{"formula": "amorphous gallium-zinc oxide (1:5 Ga:Zn)", "case": "O atom (neighbours Zn at 1.95 Å (which has 4 O), Zn at 1.95 Å (4 O), Zn at 1.98 Å (4 O), Zn at 2.06 Å (5 O)), defect-free quenched configuration #2, spectral broadening 1 eV, measured ZnO peak used as the energy calibration standard", "xc": "r2SCAN with a full core hole", "remark": "not checked against measurements; a learned potential made the glass", "O K-edge absorption intensity at the top of peak 1 of 3 (as a cross section) [Mb]": 0.94, "O K-edge XAS peak cross-section (peak 2 of 3) [Mb]": 1.05, "O K-edge absorption cross section at the 3rd of 3 peaks [Mb]": 0.56}